HSE06 predicts that BaCu2SnS4 (#152) has an atomic volume of 23 Å³/atom.
r2SCAN gives tetragonal RbH2AsO4 an atomic volume of 14 Å³/atom.